{"compound": "LaNiLi", "space_group": "P-62m, no. 189", "system": "-1.2% uniaxial strain parallel to [0001]", "method": "GGA-PBE", "unit-cell parameter a [angstrom]": 7.324, "unit cell dimension c [angstrom]": 4.016, "density [g/cm^3]": 5.463, "nearest-neighbor distance averaged over all atoms [angstrom]": 2.800, "shortest La nearest-neighbour distance [angstrom]": 2.986, "longest La bond length in the first coordination shell [angstrom]": 3.324}
{"compound": "Ta2VSi6", "space_group": "C222", "method": "GGA-PBEsol", "unit-cell parameter a [angstrom]": 4.671, "cell length b [angstrom]": 8.184, "unit cell dimension c [angstrom]": 6.482, "density [g/cm^3]": 7.791, "nearest-neighbor distance averaged over all atoms [angstrom]": 2.516}
{"compound": "zinc-blende GaP", "space_group": "F-43m", "method": "GGA-PBE", "unit-cell parameter a [angstrom]": 5.502, "density [g/cm^3]": 4.015, "nearest-neighbor distance averaged over all atoms [angstrom]": 2.383, "expt.": "a = 5.45 Å (zincblende, table headed low temperature), density = 4.138 g/cm³ (cubic, 300 K)"}
{"compound": "ordered Ta0.5Nb0.5C", "space_group": "P-6m2, no. 187", "system": "at 3 GPa", "method": "GGA-PBEsol", "unit-cell parameter a [angstrom]": 3.078, "unit cell dimension c [angstrom]": 5.297, "density [g/cm^3]": 11.38, "nearest-neighbor distance averaged over all atoms [angstrom]": 2.216, "⟨d⟩ from the C site to its 6 NNs [angstrom]": 2.216}
{"compound": "GeZrSi2O8", "space_group": "Amm2, no. 38", "system": "at 1.5 GPa", "method": "GGA-PBEsol", "unit-cell parameter a [angstrom]": 3.550, "cell length b [angstrom]": 5.869, "unit cell dimension c [angstrom]": 11.33, "density [g/cm^3]": 4.897, "nearest-neighbor distance averaged over all atoms [angstrom]": 1.798, "⟨d⟩ from the Ge site to its 4 NNs [angstrom]": 1.822}
{"compound": "Ag2InGaTe4", "space_group": "Ama2", "system": "-1% biaxial strain in the (001) plane", "method": "GGA-PBE", "unit-cell parameter a [angstrom]": 9.054, "cell length b [angstrom]": 9.026, "unit cell dimension c [angstrom]": 13.09, "density [g/cm^3]": 5.656, "nearest-neighbor distance averaged over all atoms [angstrom]": 2.723, "shortest Te nearest-neighbour distance [angstrom]": 2.686}
{"compound": "HfTi2VO8", "space_group": "Cm, no. 8", "method": "r²SCAN", "unit-cell parameter a [angstrom]": 12.42, "cell length b [angstrom]": 3.801, "unit cell dimension c [angstrom]": 6.623, "density [g/cm^3]": 5.034, "nearest-neighbor distance averaged over all atoms [angstrom]": 1.863, "∠(a, c) of the conventional cell [degrees]": 107.0}
{"compound": "ordered Sn0.5Si0.5O2", "space_group": "Cmmm, no. 65", "system": "(010)-plane biaxial strain: -1.2%", "method": "GGA-PBEsol", "unit-cell parameter a [angstrom]": 6.203, "cell length b [angstrom]": 6.454, "unit cell dimension c [angstrom]": 2.921, "density [g/cm^3]": 5.986, "nearest-neighbor distance averaged over all atoms [angstrom]": 1.825, "shortest O nearest-neighbour distance [angstrom]": 1.747}